At the r²SCAN+D3(BJ) level, InGa3Te10 (Cm) shows a mean In–neighbor distance (4 nearest neighbors) of 2.807 angstrom and a mean Ga–neighbor distance (4 nearest neighbors) of 2.663 angstrom.
According to DFT (r2SCAN), Au2In7Sn (P1) has a mean In–neighbor distance (4 nearest neighbors) of 2.990 angstrom.
At the DFT (r2SCAN) level, CsTlInNbTe4 (I222) shows a mean In–neighbor distance (4 nearest neighbors) of 3.234 angstrom.
At the DFT (r2SCAN) level, In3Ga2Sb3Te3 (Pmm2) shows a mean In–neighbor distance (4 nearest neighbors) of 2.818 angstrom.
At the r²SCAN+D3(BJ) level, InGa3TeSe2S (Cm) shows a mean In–neighbor distance (4 nearest neighbors) of 2.594 angstrom and a mean Ga–neighbor distance (4 nearest neighbors) of 2.502 angstrom.
According to DFT (r2SCAN), In3GaAl2P2As4 (P1) has a mean In–neighbor distance (4 nearest neighbors) of 2.597 angstrom.
According to hybrid DFT (HSE06), In2GaAlP2As2 (Cm) has a mean In–neighbor distance (4 nearest neighbors) of 2.562 angstrom and a mean Ga–neighbor distance (4 nearest neighbors) of 2.473 angstrom.
According to DFT (r2SCAN), InGa3P4 (Amm2) has a mean In–neighbor distance (4 nearest neighbors) of 2.513 angstrom.